freestanding (111)-oriented HfO2 thin film 2 cation layers thick, cut from the ferroelectric orthorhombic Pca2_1 phase, 4 adsorbed H2O per face in a 45 Å² cell, negative face given 1 H⁺ taken from the positive face, polar direction c
functional: r2SCAN+rVV10
remark: not checked against measurements; some molecules are loosely bound and turn easily; sensitive to the arrangement of H; the k-mesh can miss a band edge
IP of the P+ surface: 6.18 eV
ionisation potential at the negatively polarised face: 5.16 eV

vacuum-separated ZrO2 (112) slab containing 8 cation planes and constructed from the tetragonal structure (space group P42/nmc), indices referred to a 3.6 × 3.6 × 5.2 Å cell, in-plane lattice parameters optimized, as-cut areas used, clean surfaces
functional: r2SCAN+rVV10
remark: not checked against measurements; the film left that phase as it relaxed, and what it became depends on the search; the k-mesh can miss a band edge
average ionization potential of the two surfaces: 6.91 eV
electron affinity averaged over both surfaces: 2.93 eV
theoretical energy band gap (counting any surface states): 3.98 eV

freestanding (111)-oriented Hf0.5Zr0.5O2 thin film 2 cation layers thick, cut from the ferroelectric orthorhombic Pca2_1 phase, spontaneous polarization along c, Hf/Zr/Hf/Zr plane sequence, 4 H2O/45 Å² adsorbed on each face, 1 H⁺/45 Å² shifted from the + face to the − face
functional: one-shot HSE06 on r2SCAN+rVV10 orbitals and geometries
remark: this method missed its lab check; some molecules are loosely bound and turn easily; sensitive to the arrangement of H; the k-mesh can miss a band edge
ionisation potential from the bulk valence band maximum at the positively polarised face: 6.92 eV
IE from the bulk valence band edge (P⁻ face): 5.89 eV

freestanding HfO2 membrane with (-111) faces and 6 cation layers, derived from the monoclinic P21/c polymorph, bare, doped with 1 La for Hf and 1 F for O per 44 Å² cell, dopants in the second cation layer
functional: one-shot HSE06 on r2SCAN+rVV10 orbitals and geometries
remark: not checked against measurements; the k-mesh can miss a band edge
IP (surface near the dopants): 7.78 eV
IE (face away from the dopants): 7.30 eV
electron affinity Eea of the film face nearer the dopant atoms: 2.62 eV
electron affinity of the far surface: 2.14 eV
theoretical energy band gap (counting any surface states): 5.16 eV

(110)-cut slab of B1-MgO (Fm-3m) with 16 cationic layers and vacuum on both sides, unpassivated
functional: r2SCAN+rVV10
remark: not checked against measurements; the k-mesh can miss a band edge
average ionization potential of the two surfaces: 4.86 eV
electron affinity averaged over both surfaces: 2.19 eV
theoretical energy band gap (counting any surface states): 2.67 eV

freestanding (100)-oriented brookite (Pbca) TiO2 film 6 cation layers thick, ε∥ = +2% (biaxial), both faces clean, (hkl) in the 9.2 × 5.4 × 5.1 Å setting
functional: one-shot HSE06 on r2SCAN+rVV10 orbitals and geometries
remark: not checked against measurements; the k-mesh can miss a band edge
average ionization potential of the two surfaces: 8.82 eV

freestanding HfO2 membrane with (001) faces and 6 cation layers, derived from the monoclinic P21/c polymorph, 2×1 cell, bare, doped with 1 Al for Hf and 1 interstitial H per 53 Å² cell, dopants in the outermost cation layer
functional: r2SCAN+rVV10
remark: not checked against measurements; the k-mesh can miss a band edge
IP (surface near the dopants): 7.34 eV
IE (face away from the dopants): 7.41 eV
electron affinity Eea of the film face nearer the dopant atoms: 3.15 eV
electron affinity of the far surface: 3.22 eV
theoretical energy band gap (counting any surface states): 4.19 eV

(110)-cut slab of B1-ZnO (Fm-3m) with 9 cationic layers and vacuum on both sides, unpassivated
functional: HSE06 on r2SCAN+rVV10 geometries
remark: not checked against measurements; the k-mesh can miss a band edge
average ionization potential of the two surfaces: 5.81 eV
electron affinity averaged over both surfaces: 4.20 eV
theoretical energy band gap (counting any surface states): 1.61 eV

substrate-free film of 10 cation layers cut parallel to (11-20) from a wurtzite-type GaN crystal (P63mc), 1 HF(ads) per side per cell, cell area 29 Å²
functional: one-shot HSE06 on r2SCAN+rVV10 orbitals and geometries
remark: not checked against measurements; sensitive to the arrangement of H; the k-mesh can miss a band edge
average ionization potential of the two surfaces: 7.51 eV
electron affinity averaged over both surfaces: 4.39 eV
theoretical energy band gap (counting any surface states): 3.12 eV

freestanding (110) film of cubic-phase CeO2 (fluorite, space group Fm-3m) with a thickness of 8 cation layers, 4 HF(ads) per side per cell, cell area 42 Å²
functional: r2SCAN+rVV10
remark: the same calculation in HSE06 missed its lab check; sensitive to the arrangement of H; the k-mesh can miss a band edge
ionization energy from the bulk VBM averaged over both surfaces: 7.67 eV

freestanding (101)-oriented rutile SnO2 (P42/mnm) film 6 cation layers thick, ε∥ = +2% (biaxial), no surface passivation
functional: r2SCAN+rVV10
remark: not checked against measurements; the k-mesh can miss a band edge
average ionization potential of the two surfaces: 7.42 eV
electron affinity averaged over both surfaces: 6.33 eV
theoretical energy band gap (counting any surface states): 1.09 eV

a free-standing (100) film of 3 cation layers cut from θ (C2/m) Al2O3, indexed on a 11.8 × 2.9 × 5.6 Å cell, bare
functional: HSE06 on r2SCAN+rVV10 geometries
remark: not checked against measurements; the k-mesh can miss a band edge
ionisation energy on the higher-vacuum-level side: 9.34 eV
ionization energy (IE) on the side with the lower vacuum energy: 6.65 eV
EA (higher-vacuum-level surface): 4.46 eV
electron affinity of the surface with the lower vacuum level: 1.77 eV
theoretical energy band gap (counting any surface states): 4.88 eV